Crystal	Space group	Theory	Remark	Result
(123) tetragonal AgLiO8Re2 surface	I-4, tetragonal	r2SCAN meta-GGA	perhaps lowered by a distortion	specific surface energy 0.18 J/m^2
monoclinic MnPt4	C2/m, monoclinic	r2SCAN meta-GGA	-	average volume per atom 15.1 Å3/atom